Calculated properties

According to r2SCAN, Ba1 Cu2 F8 Rh1 [C2/m] (remark: elastically unstable) has an elastic constant (C44) of 12.4 GPa, an elastic constant (C55) of 18.0 GPa, an elastic constant (C66) of 2.4 GPa, an elastic constant (C15) of -11.8 GPa, an elastic constant (C25) of -9.2 GPa and an elastic constant (C35) of -11.7 GPa. According to r2SCAN, Ir2 Sc1 Si2 [I4/mmm] has a states at Fermi level with spin-orbit coupling of 0.38 per eV per atom and a cohesive energy with spin-orbit coupling of 6.25 eV/atom. According to r²SCAN+rVV10, Rb4TlBr6 [P4/mnc] has an absorption of a small sphere in water (400 to 700 nm) of 7.0 μm²/μm³ and an absorption of a small sphere in water (700 to 1350 nm) of 11 μm²/μm³. According to r²SCAN+rVV10, As1 Cs1 Te3 Zn1 [P2_1/m] has a nearest neighbours (Zn–Te) of 2.64 Å, a nearest neighbours (As–Te) of 2.65 Å and a nearest neighbours (Cs–Te) of 3.82 Å. According to r²SCAN+rVV10 shifted to the HSE06 gap, Cl1 F4 Rb5 [C2/m] has a refractive index at long wavelengths of 1.48, an electronic permittivity of 2.20, a refractive index at 589 nm of 1.49, a birefringence at long wavelengths of 0.006, a birefringence at 589 nm of 0.006 and a Abbe number of 73. According to r²SCAN+rVV10 shifted to the HSE06 gap, Ag2HgIBr3 [Cm] has a refractive index at long wavelengths of 2.32, an electronic permittivity of 5.36, a refractive index at 589 nm of 2.52, a birefringence at long wavelengths of 0.288, a birefringence at 589 nm of 0.424 and an onset of direct absorption at 1 per μm of 2.40 eV. According to r2SCAN, O4 Sb1 V1 [I4_1md] has a mean Bader basin volume (V) of 8.0 Å³, a mean Bader basin volume (Sb) of 9.0 Å³ and a mean Bader basin volume (O) of 12.2 Å³. At the r2SCAN level, Cu1 Pd2 Sn1 [Pmma] (remark: metallic, and in good metals electrons carry most of the heat) shows a bulk over shear modulus of 4.79, a longitudinal sound speed of 4.29 km/s, a transverse sound speed of 1.73 km/s, a mean sound speed of 1.96 km/s, a Debye temperature of 235 K and a minimum lattice thermal conductivity of 0.70 W/(m K). At the r2SCAN level, Co1 In3 Sc3 Sn2 [P-62m] shows a log moment slope with log volume of 3.59 and a hydrostatic bulk modulus of 74.4 GPa. According to HSE06, Ge1 Se5 Sr4 [I4] has a calculated band gap of 3.05 eV. At the HSE06 level, N2 P2 Th3 [R-3m] shows a calculated least direct gap of 1.81 eV, a calculated band gap with spin-orbit coupling of 1.41 eV and a calculated least direct gap with spin-orbit coupling of 1.66 eV. At the r2SCAN level, Ni2 Ti3 Zn3 [P-62m] shows a mean Bader basin volume (Ti) of 10.4 Å³, a mean Bader basin volume (Ni) of 16.3 Å³ and a mean Bader basin volume (Zn) of 16.8 Å³.